Q: What does r2SCAN+rVV10 give for tetragonal Ta2Se(001)/C49 zirconium disilicide (010)?
A: The closest atomic contact across the interface is 2.66 Å.

Q: What does r2SCAN+rVV10 give for P6/mmm YGa2(11-20) on C2/m Gd3BiO3(20-1)?
A: The closest atomic contact across the interface is 2.62 Å and the interfacial dipole is -0.07 eV.

Task: estimate the r2SCAN+rVV10 result for rutile-type iridium oxide (101)/monoclinic Ba2ZnO3(001).
Answer: closest atomic contact across the interface 2.02 Å and interfacial dipole 1.96 eV

Q: What does r2SCAN+rVV10 give for cementite-type Cr3C(010)/indium monoselenide (0001) [P-6m2]?
A: The closest atomic contact across the interface is 2.35 Å and the interfacial dipole is -0.46 eV.

Task: estimate the r2SCAN+rVV10 result for C2/m CuAl(10-1) on R-3c AlF3(0001).
Answer: closest atomic contact across the interface 1.79 Å and interfacial dipole -2.54 eV

Q: What does r2SCAN+rVV10 give for CrSi2-type tantalum digermanide (0001)/rhombohedral MgB9N(0001)?
A: The closest atomic contact across the interface is 2.20 Å and the interfacial dipole is 0.23 eV.

Task: estimate the r2SCAN+rVV10 result for trigonal Co2AlSi2(0001)/tetragonal cadmium silicon arsenide (110).
Answer: closest atomic contact across the interface 2.27 Å and interfacial dipole 0.65 eV

Q: What does r2SCAN+rVV10 give for cubic SrHg(111)/orthorhombic germanium monosulfide (100)?
A: The closest atomic contact across the interface is 2.82 Å and the interfacial dipole is -1.59 eV.